Calculated properties

Task: estimate the PBEsol+U result for MnRb₂Cl₆ (Fm3̄m) (noncoplanar tetrahedral spin state).
Answer: maximum spin magnetic moment on a single atom 3.530 Bohr magnetons and relative total energy (ferromagnetic start = 0) -5.273 meV per Mn atom

Q: What does DFT (PBEsol) give for W₇V (P4/mmm)?
A: The average volume per atom is 15 A^3/atom.